With rev-vdW-DF2, we obtain for the reaction Mo(N(CH3)2)4* → Mo(N(CH3)2)3* + N(CH3)2* on Mo(110) precovered with 3.4 C2H5 per nm² (1.75 nm² cell) a transition-state Mo–N bond length for the bond being broken of 2.90 Å, a ν_imag of the transition state (magnitude, slab frozen) of 164 cm⁻¹, a net QTAIM charge on the adsorbate in the transition state of -0.97 e and a ΔE_ZPE‡ for the forward reaction of -0.08 eV.
Calculations on bond scission in Mo(NH₂)Cl₄* to give MoCl₄* and NH₂* on a β-Mo₂N(001) slab terminated by Mo and N atoms with rev-vdW-DF2 yield a transition-state Mo–N bond length for the bond being broken of 2.53 Å, a ν_imag of the transition state (magnitude, slab frozen) of 201 cm⁻¹, a net QTAIM charge on the adsorbate in the transition state of -1.43 e and a ΔE_ZPE‡ for the forward reaction of -0.03 eV.
With rev-vdW-DF2, we obtain for Mo(N(CH₃)₂)3(ad) → Mo(N(CH₃)₂)2(ad) + N(CH₃)₂(ad) on Mo₃Si(110) (Si-terminated) a transition-state Mo–N bond length for the bond being broken of 3.03 Å, a ν_imag of the transition state (magnitude, slab frozen) of 65 cm⁻¹, a net QTAIM charge on the adsorbate in the transition state of -0.87 e and a ΔE_ZPE‡ for the forward reaction of -0.02 eV.